According to r2SCAN+rVV10, the reaction Ga(CH3)2* + H* → GaCH3* + CH4(g) (elimination from an adsorbed fragment; the group's CH3 leaves with the other site's H, and its Ga atom bonds to that site) at neighbouring atoms of two dimers in one row (Si-Ga(CH3)2 and Si-H) on otherwise H-covered Si(001)-2×1 (2.36 nm² cell) has a length of the new Ga-Si bond in the product of 2.46 Å.